First-principles data

Compound & Space group & Theory & Remark & Result \\
\hline
ZrMnSr$_{2}$S$_{5}$ & Cmc2$_{1}$ & DFT (r2SCAN) & - & mean Sr on-site force constant 73 N/m; mean Mn on-site force constant 120 N/m; mean Zr on-site force constant 146 N/m; mean S on-site force constant 107 N/m \\
Rb$_{2}$O$_{2}$H$_{2}$SeCl$_{4}$ & Cmc2$_{1}$ & DFT (r2SCAN) & - & 1D u$_{rms}$(Rb) at 298 K 0.182 Å; 1D u$_{rms}$(O) at 298 K 0.193 Å; 1D u$_{rms}$(H) at 298 K 0.315 Å; 1D u$_{rms}$(Se) at 298 K 0.140 Å; 1D u$_{rms}$(Cl) at 298 K 0.176 Å \\
AgNbO3 & Cmcm & DFT (r2SCAN) & has imaginary modes & high-frequency dielectric constant 7.22; refractive index n 2.69; birefringence Δn 0.016; below-gap reflectance 0.209; α$_{el}$ 9.75 Å³ per formula unit; wavenumber of the highest-lying longitudinal polar phonon 760 cm^-1 \\
VZrO$_{4}$ & I4$_{1}$/a & hybrid DFT (HSE06) & - & high-frequency dielectric constant 5.40; refractive index n 2.32; birefringence Δn 0.119; below-gap reflectance 0.159; α$_{el}$ 9.09 Å³ per formula unit \\